First-principles data

| compound | space group | functional | minimum direct energy gap less the fundamental gap with the dielectric-dependent hybrid DD-r²SCANH [eV] |
|---|---|---|---|
| BiS2 | C2/m | DD-r2SCANH with spin-orbit coupling | 0.04 |
| triclinic BiZrO<sub>4</sub> | No. 2 | DD-r2SCANH with spin-orbit coupling | 0.00 |
| chalcopyrite CuGaS2 | I-42d | DD-r2SCANH with spin-orbit coupling | 0.00 |
| monoclinic Cu<sub>2</sub>MgSiSeS<sub>3</sub> | No. 8 | DD-r2SCANH with spin-orbit coupling | 0.00 |